Simulation summary

## PmP3O9 [No. 9]
r2SCAN meta-GGA results
remark: 4f levels left out
calculated band gap: 6.37 eV

## SrPtGe2 [No. 63]
r2SCAN meta-GGA results
calculated band gap: 0.00 eV

## NaPb2MnBr8 [No. 10]
HSE06 hybrid DFT results
calculated band gap: 0.00 eV

## TlCoNbS3 [No. 11]
HSE06 hybrid DFT results
calculated band gap: 0.88 eV

## InTiVCl6 [No. 15]
r²SCAN+U+rVV10 results
calculated band gap: 1.19 eV

## CsOsOBr4 [No. 12]
r²SCAN+rVV10 results
calculated band gap: 0.09 eV

## Ti3Se2S4 [No. 156]
HSE06 hybrid DFT results
calculated band gap: 0.00 eV

## AgV(SO4)2 [R-3]
HSE06 hybrid DFT results
calculated band gap: 3.35 eV

## Rb5ErMo4O16 [No. 13]
HSE06 hybrid DFT results
remark: 4f levels left out
calculated band gap: 5.60 eV

## BaCeAcN3 [No. 11]
HSE06 hybrid DFT results
calculated band gap: 1.88 eV

## Ba3PdI2 [No. 71]
HSE06 hybrid DFT results
calculated band gap: 0.00 eV

## BaEuCu2Se2F2 [No. 99]
HSE06 hybrid DFT results
calculated band gap: 2.21 eV

## K2Zn4Mn2Si4O15 [No. 44]
HSE06 hybrid DFT results
calculated band gap: 3.18 eV

## Pb3SnTe4 [No. 221]
HSE06 hybrid DFT results
calculated band gap: 0.36 eV

## MnFe2Te3 [No. 11]
HSE06 hybrid DFT results
calculated band gap: 0.00 eV

## Sc5Si2Bi2 [No. 64]
r2SCAN meta-GGA results
calculated band gap: 0.00 eV

## Ba2Pt4Bi3Sb [No. 115]
HSE06 hybrid DFT results
calculated band gap: 0.00 eV

## Pb4SnF10 [R-3m]
HSE06 hybrid DFT results
calculated band gap: 4.52 eV

## LiVO(PO4)·2H2O [Cmce]
HSE06 hybrid DFT results
calculated band gap: 3.90 eV

## CsBF4 [No. 62]
HSE06 hybrid DFT results
calculated band gap: 10.04 eV

## Mn3CrSn2(PO4)6 [P1]
r²SCAN+U results
calculated band gap: 0.58 eV

## Cr3O4 [No. 141]
HSE06 hybrid DFT results
calculated band gap: 2.75 eV

## VFe3Si4 [No. 146]
r2SCAN meta-GGA results
calculated band gap: 0.00 eV

## CeVSbO6 [No. 163]
HSE06 hybrid DFT results
calculated band gap: 1.34 eV